Ca2TiZrO6 in P4/mmm; r2SCAN+rVV10; average electron effective mass 0.64 m₀
cubic calcium zirconate; GGA-PBE; average electron effective mass 0.53 m₀
ordered Zr0.5Hf0.5O2 in P-4m2, on the lattice of ZrTiO4; WC; average electron effective mass 0.89 m₀
Ti2Pt2GeSi in P-4m2; PW91 (remark: doubtful); average electron effective mass 0.57 m₀